We ran r2SCAN meta-GGA on the (01-12) face of rhombohedral magnesium nitride (Mg3N2) (R-3c, no. 167) (terminated by Mg over N, from the bulk band edges) and found that its electron affinity is 2.56 eV.

We ran HSE06 hybrid DFT on the (0001) surface of W3MoSe4S4 (P-6m2) (ending in S over W, S, Se and W, from the bulk band edges) and found that its electron affinity is 4.18 eV.

When the (10-1) face of monoclinic Sr2YOsO6 (P2_1/c, no. 14) (terminated by O over O and O, from the bulk band edges) is calculated with r2SCAN meta-GGA, the electron affinity is 3.50 eV.

We ran HSE06 hybrid DFT on the (010) face of monoclinic strontium pyrovanadate (Sr2V2O7) (C2/m, no. 12) (terminated by Sr over 2 O, from the bulk band edges) and found that its electron affinity is 1.31 eV.

We ran r2SCAN meta-GGA on the (10-11) face of hexagonal YNb3S6 (P6_3/mcm, no. 193) (terminated by Nb over S, S, Nb, S and Y, from the bulk band edges) and found that its electron affinity is 3.33 eV.

When the (101) surface of BaCo2V2O8 (I41/acd) (ending in O (out of CoO2) over CoO (out of CoO2) and O, from the bulk band edges) is calculated with HSE06 hybrid DFT, the electron affinity is 3.02 eV.

We ran r2SCAN meta-GGA on the (101) face of orthorhombic TaVO5 (Pnma, no. 62) (terminated by O over 2 O and V, from the bulk band edges) and found that its electron affinity is 6.97 eV.

When the (0001) face of rhombohedral SiAsSe3 (R-3, no. 148) (terminated by 3 Se over Si, from the bulk band edges) is calculated with HSE06 hybrid DFT, the electron affinity is 3.74 eV.